Calculated properties

We ran rev-vdW-DF2 on HCl adsorbed on a silicon-terminated CoSi2(111) slab precovered with 9.0 chlorine atoms per nm² (1.12 nm² cell) (remark: the surface itself rearranges; may include a further rebuilding of the surface) and found that its adsorbate Cl–H bond length is 1.29 Å.